With r2SCAN, we obtain for CaBiF7 (P21212, no. 18) an average voltage vs. Li down to 1.5 V of 3.92 V, a specific capacity for lithium down to 1.5 V of 351 mAh/g and a volumetric change when discharged against lithium to a 1.5 V cut-off of 16 %.